formula, case, theory, remark, result
gas-phase reaction NbHCl₄ + H₂ → NbH₂Cl₃ + HCl, -, transition-state theory with Eckart tunneling on PW6B95-D3(BJ)//ωB97X-D3(BJ), the same calculation in ωB97M-V missed its lab check on rates, log₁₀ of the rate coefficient in cm³ molecule⁻¹ s⁻¹ at 100 °C in the high-pressure limit -30.0; log₁₀ of the rate coefficient in cm³ molecule⁻¹ s⁻¹ at 200 °C in the high-pressure limit -26.1; log₁₀ of the rate coefficient in cm³ molecule⁻¹ s⁻¹ at 300 °C in the high-pressure limit -23.6; log₁₀ of the rate coefficient in cm³ molecule⁻¹ s⁻¹ at 400 °C in the high-pressure limit -21.8
homogeneous gas reaction SiCl₄ + SiHCl → SiHCl₂SiCl₃ (bond insertion), -, transition-state theory with Eckart tunneling on PW6B95-D3(BJ)//ωB97X-D3(BJ), the same calculation in ωB97M-V missed its lab check on rates; may be far slower at low pressure, log₁₀ of the rate coefficient in cm³ molecule⁻¹ s⁻¹ at 100 °C in the high-pressure limit -15.1; log₁₀ of the rate coefficient in cm³ molecule⁻¹ s⁻¹ at 200 °C in the high-pressure limit -14.9; log₁₀ of the rate coefficient in cm³ molecule⁻¹ s⁻¹ at 300 °C in the high-pressure limit -14.7; log₁₀ of the rate coefficient in cm³ molecule⁻¹ s⁻¹ at 400 °C in the high-pressure limit -14.6
gas-phase reaction SiH(CH₃)₃ + CH₃CH₂OH → SiH(CH₃)₂(OCH₂CH₃) + CH₄, -, transition-state theory with Eckart tunneling on PW6B95-D3(BJ)//ωB97X-D3(BJ), the same calculation in ωB97M-V missed its lab check on rates, log₁₀ of the rate coefficient in cm³ molecule⁻¹ s⁻¹ at 100 °C in the high-pressure limit -38.6; log₁₀ of the rate coefficient in cm³ molecule⁻¹ s⁻¹ at 200 °C in the high-pressure limit -33.6; log₁₀ of the rate coefficient in cm³ molecule⁻¹ s⁻¹ at 300 °C in the high-pressure limit -30.3; log₁₀ of the rate coefficient in cm³ molecule⁻¹ s⁻¹ at 400 °C in the high-pressure limit -27.9
gas-phase reaction Ru(OH)F₄ + H₂O → Ru(OH)₂F₃ + HF, -, transition-state theory with Eckart tunneling on PBE0-D3(BJ)//ωB97X-D3(BJ), "the same calculation in ωB97M-V missed its lab check on rates; needs a change of spin, so may be far slower; overstated, as the saddle lies below the reactants", lg(k/cm³ molecule⁻¹ s⁻¹) for reaction on the quartet spin surface at 100 °C and p → ∞ -9.3; lg(k/cm³ molecule⁻¹ s⁻¹) for reaction on the quartet spin surface at 200 °C and p → ∞ -9.5; lg(k/cm³ molecule⁻¹ s⁻¹) for reaction on the quartet spin surface at 300 °C and p → ∞ -10.0; lg(k/cm³ molecule⁻¹ s⁻¹) for reaction on the quartet spin surface at 400 °C and p → ∞ -10.5
the gas-phase abstraction Pt(CH3)2(cod) + O → Pt(cyclo[CH2CH2CHCHCH2CHCHCH])(CH3)2 + OH, "cod: 1,5-cyclooctadiene", transition-state theory with Eckart tunneling on PBE0-D3(BJ)//ωB97X-D3(BJ), "not checked against measurements; overstated, as the saddle lies below the reactants", log₁₀ of the rate coefficient in cm³ molecule⁻¹ s⁻¹ at 100 °C in the high-pressure limit -9.3; log₁₀ of the rate coefficient in cm³ molecule⁻¹ s⁻¹ at 200 °C in the high-pressure limit -9.2; log₁₀ of the rate coefficient in cm³ molecule⁻¹ s⁻¹ at 300 °C in the high-pressure limit -9.3; log₁₀ of the rate coefficient in cm³ molecule⁻¹ s⁻¹ at 400 °C in the high-pressure limit -9.4
Nb(N(CH₃)₂)5 + Al(CH₃)₃ → Nb(N(CH₃)₂)4(CH₃) + Al(N(CH₃)₂)(CH₃)₂ (gas phase), -, transition-state theory with Eckart tunneling on PW6B95-D3(BJ)//ωB97X-D3(BJ), "not checked against measurements; overstated, as the saddle lies below the reactants", log₁₀ of the rate coefficient in cm³ molecule⁻¹ s⁻¹ at 100 °C in the high-pressure limit -14.0; log₁₀ of the rate coefficient in cm³ molecule⁻¹ s⁻¹ at 200 °C in the high-pressure limit -14.8; log₁₀ of the rate coefficient in cm³ molecule⁻¹ s⁻¹ at 300 °C in the high-pressure limit -15.2; log₁₀ of the rate coefficient in cm³ molecule⁻¹ s⁻¹ at 400 °C in the high-pressure limit -15.5
gas-phase oxidative addition Ru(Me-amd)2(CO) + SiH2Cl2 → Ru(Me-amd)2(SiH2Cl)Cl(CO), "Me-amd: N,N'-dimethylacetamidinate", transition-state theory with Eckart tunneling on PW6B95-D3(BJ)//ωB97X-D3(BJ), "the same calculation in ωB97M-V missed its lab check on rates; overstated, as the saddle lies below the reactants; may be far slower at low pressure; the pair may be trapped as a complex", log₁₀ of the rate coefficient in cm³ molecule⁻¹ s⁻¹ at 100 °C in the high-pressure limit -15.6; log₁₀ of the rate coefficient in cm³ molecule⁻¹ s⁻¹ at 200 °C in the high-pressure limit -15.7; log₁₀ of the rate coefficient in cm³ molecule⁻¹ s⁻¹ at 300 °C in the high-pressure limit -15.8; log₁₀ of the rate coefficient in cm³ molecule⁻¹ s⁻¹ at 400 °C in the high-pressure limit -15.8
gas-phase oxidative addition of SiHCl₃ to RhH(CO)₃ to form RhH₂(SiCl₃)(CO)₃, -, transition-state theory with Eckart tunneling on r²SCAN-D4//ωB97X-D3(BJ), "the same calculation in ωB97M-V missed its lab check on rates; overstated, as the saddle lies below the reactants; may be far slower at low pressure", log₁₀ of the rate coefficient in cm³ molecule⁻¹ s⁻¹ at 100 °C in the high-pressure limit -12.6; log₁₀ of the rate coefficient in cm³ molecule⁻¹ s⁻¹ at 200 °C in the high-pressure limit -13.2; log₁₀ of the rate coefficient in cm³ molecule⁻¹ s⁻¹ at 300 °C in the high-pressure limit -13.6; log₁₀ of the rate coefficient in cm³ molecule⁻¹ s⁻¹ at 400 °C in the high-pressure limit -13.9